Computed values

Compound	Symmetry	Theory	Bulk modulus K [GPa]
FrLuSe2	R-3m	PET-MAD-S 1.6+D3(BJ) (machine-learned potential)	35
ordered Ni2Sn0.5Ge0.5S4	F-43m	LDA	105
La3Rh2In3	P-62m	PBEsol	75
Zr2AuAg	I4/mmm	PET-MAD-S 1.6 (machine-learned potential)	106
Au2Cu3	R-3m	PET-MAD-S 1.6 (machine-learned potential)	118
Hf2TaSi2	P4/mbm	PBEsol	175
Re2SSe2Te	P-1	rVV10	51
V3AlN	Cmcm	PBEsol	190